First-principles data

optB88-vdW predicts that Au2Ga3Zn [P42/mcm] (remark: doubtful: it includes the strain energy of another functional's geometry) has an E − E(Pn-3m ordering) of -0.983 meV/atom.